Computed values

[LAK on r²SCAN+rVV10 geometries] 2H-WS2 (space group P63/mmc) doped with 2.3×10²¹ cm⁻³ tantalum occupying 12.5% of the tungsten sites, bulk layered material, ordered neutral dopants, lattice constants fixed at pristine r2SCAN+rVV10 values, SOC neglected (remark: not checked against measurements): free-hole-to-acceptor ratio p/NA = 1
[HSE06 on r²SCAN geometries] crystalline GaAs (F-43m) containing 6.25 Be_Ga impurities per hundred Ga sites (1.4×10²¹ cm⁻³), regularly spaced neutral dopants, constrained to the pristine r2SCAN cell, no SO coupling (remark: not checked against measurements): free-hole-to-acceptor ratio p/NA = 1, calculated Eg (undoped host) = 1.300 eV
[r²SCAN on r²SCAN+rVV10 geometries] 2H-WSe2 (P63/mmc) with Nb on 12.5% of the W sites (2.0×10²¹ cm⁻³), bulk layered crystal, periodic array of neutral dopants, at the undoped r2SCAN+rVV10 lattice, no spin-orbit coupling (remark: not checked against measurements): free-hole-to-acceptor ratio p/NA = 1
[LAK on r²SCAN+rVV10 geometries] 2H-WS2 (P63/mmc) with P on 1.56% of the S sites (5.7×10²⁰ cm⁻³), bulk layered crystal, periodic array of neutral dopants, at the undoped r2SCAN+rVV10 lattice, no spin-orbit coupling (remark: not checked against measurements): free-hole-to-acceptor ratio p/NA = 1
[LAK on r²SCAN geometries] InAs:Si (F-43m, N_Si = 6.6×10²⁰ cm⁻³, 3.7% of As sites), neutral dopants in a periodic supercell, lattice constants fixed at the undoped r2SCAN+rVV10 values, without SOC (remark: not checked against measurements): free-hole-to-acceptor ratio p/NA = 1
[r²SCAN on r²SCAN+rVV10 geometries] 2H-MoSe2 (P63/mmc) with Nb on 12.5% of the Mo sites (2.0×10²¹ cm⁻³), bulk layered crystal, periodic array of neutral dopants, at the undoped r2SCAN+rVV10 lattice, no spin-orbit coupling (remark: not checked against measurements): free-hole-to-acceptor ratio p/NA = 1
[TASK on r²SCAN geometries] SiGe (F-43m) at a substitutional Tl doping level of 7.3×10²⁰ cm⁻³ (Ge-site dopant fraction x = 3.12%), ordered alloy supercell, periodic charge-neutral doping, pristine r2SCAN lattice constants, SOC not included (remark: not checked against measurements): free-hole-to-acceptor ratio p/NA = 1
[r2SCAN] crystalline GaAs (F-43m) containing 6.25 Zn_Ga impurities per hundred Ga sites (1.4×10²¹ cm⁻³), regularly spaced neutral dopants, constrained to the pristine r2SCAN cell, no SO coupling (remark: not checked against measurements): free-hole-to-acceptor ratio p/NA = 1
[LAK on r²SCAN geometries] Si3Ge (P-4m2) with B on 2.08% of the Ge sites (2.5×10²⁰ cm⁻³), ordered alloy, periodic array of neutral dopants, at the undoped r2SCAN lattice, no spin-orbit coupling (remark: not checked against measurements): free-hole-to-acceptor ratio p/NA = 1
[TASK on r²SCAN+rVV10 geometries] 2H-MoTe2 (space group P63/mmc) doped with 1.6×10²¹ cm⁻³ niobium occupying 12.5% of the molybdenum sites, bulk layered material, ordered neutral dopants, lattice constants fixed at pristine r2SCAN+rVV10 values, SOC neglected (remark: not checked against measurements): free-hole-to-acceptor ratio p/NA = 1
[TASK on r²SCAN geometries] InAs:Ge (F-43m, N_Ge = 6.6×10²⁰ cm⁻³, 3.7% of As sites), neutral dopants in a periodic supercell, lattice constants fixed at the undoped r2SCAN+rVV10 values, without SOC (remark: not checked against measurements): free-hole-to-acceptor ratio p/NA = 1
[r2SCAN] crystalline Si3Ge (P-4m2) with 2.5×10²⁰ cm⁻³ of Al impurities at 0.694% Si-site occupancy, ordered alloy, periodic array of neutral dopants, site beside 2 Si and 2 Ge, at the undoped r2SCAN lattice, site symmetry mm2, no spin-orbit coupling (remark: not checked against measurements; another form is close in energy, and other methods may prefer it): free-hole-to-acceptor ratio p/NA = 1